Simulation summary

Within DFT (r2SCAN), Li5Ba3Cu2 (P4/mbm) is found to have a product λ⟨ω²⟩ of EPC constant and mean square phonon frequency in r2SCAN, with any SOC correction of 73 meV² and an ωln of 9.3 meV. Cu5S4 (I-42m) was studied in DFT (r2SCAN), where its product λ⟨ω²⟩ of EPC constant and mean square phonon frequency in r2SCAN, with any SOC correction equals 157 meV² and its ωln equals 15.8 meV. YRh3Si2 (Imma) was studied in DFT (r2SCAN), where its product λ⟨ω²⟩ of EPC constant and mean square phonon frequency in r2SCAN, with any SOC correction equals 85 meV² and its logarithmic average phonon frequency ω_log in r2SCAN, including any spin-orbit correction equals 14.7 meV. Within DFT (r2SCAN), Ti4ZnGa5 (P4/m) is found to have a product λ⟨ω²⟩ of EPC constant and mean square phonon frequency in r2SCAN, with any SOC correction of 179 meV² and a logarithmic average phonon frequency ω_log in r2SCAN, including any spin-orbit correction of 20.8 meV.